Calculated properties

| crystal | case | functional | remark | result |
|---|---|---|---|---|
| amorphous SiO2 with 4.1 OH per nm² | tricarbonyl(trimethylenemethane)ruthenium adsorbed on a full inhibitor layer of trimethoxy(phenyl)silane (bound by SiPh(OMe)3 + H* → SiC8H11O2* + CH4O; 2.1 per nm²), 1.45 nm² cell, gas at 10 Pa | transition-state theory on rev-vdW-DF2//r²SCAN+rVV10 | not checked against measurements; one patch of a glass that a learned potential made; the slab has a lower form; with estimated vibrations | log10 θ$_{eq}$ of the intact molecule at 250 °C, neglecting reactions -8.9 |
| a-Si$_{3}$N$_{4}$ with 4.3 NH$_{2}$/nm² and 4.3 NH/nm² | Mo(C6H6)2 adsorbed, 1.16 nm² cell, gas at 10 Pa | transition-state theory on r²SCAN+rVV10 | not checked against measurements; a structure isn't fully relaxed; one patch of a glass that a learned potential made; the slab has a lower form | log10 θ$_{eq}$ of the intact molecule at 250 °C, neglecting reactions -5.7 |
| clean W(110) surface | MoO2Cl2 adsorbed on a full inhibitor layer of pyridine (bound by pyridine → C5H4N* + ½ H2; 4.7 per nm²), less one molecule per cell,, 1.48 nm² cell, gas at 10 Pa | transition-state theory on r²SCAN+rVV10 | not checked against measurements; it binds more strongly between the inhibitors; the adsorbed precursor has a lower state, perhaps behind a barrier; the inhibitors move aside, over an unknown barrier; with estimated vibrations | log10 θ$_{eq}$ of the intact molecule at 400 °C, neglecting reactions 0.0 |